Computed values

Calculations on CuC3NH4I [P-1] with r2SCAN+rVV10 and r2SCAN yield an electron polaron effective mass of 7.8 m_e.

With r2SCAN+rVV10 and r2SCAN, we obtain for δ-germanium disulphide an electron polaron effective mass of 0.81 m_e and an effective mass of the hole polaron of 3.3 m_e.

Calculations on ZrPbS3 [Pnma] with DFT (r2SCAN) yield an electron polaron effective mass of 1.8 m_e and an effective mass of the hole polaron of 1.5 m_e.

With DFT (r2SCAN), we obtain for ZrOSe [P2_13] an electron polaron effective mass of 1.3 m_e.